First-principles data

crystal & system & method & remark & integrated s spin density within the atom's PAW sphere [electrons] & p-projected spin density integrated over the atomic PAW sphere [electrons] & d contribution to the atomic spin moment inside the PAW sphere [electrons] \\
\hline
amorphous phase of In-Ga-Zn-O with 2:3:1 cation stoichiometry & In atom (neighbours O at 2.09, 2.14, 2.17, 2.19 and 2.21 Å; nearest metal Ga at 3.12 Å; 2.58 Å from the defect) at an O vacancy (charge +1; the missing O was bonded to 1 In and 2 Ga; nearest metals Ga at 1.9 Å, In at 2.6 Å, Ga at 2.8 Å, In at 3.2 Å and Ga at 3.5 Å) & LAK on r2SCAN geometries & a learned potential made the glass; it may ionize in a larger cell; this form is never the stable one in HSE06 & 0.010 & 0.006 & 0.003 \\